{"compound": "AsS", "space_group": "F-43m", "method": "MACE-MPA-0 (machine-learned potential)", "remark": "doubtful: it includes the strain energy of another functional's geometry", "relative total energy (C2/c phase taken as zero) [meV per atom]": 606.3}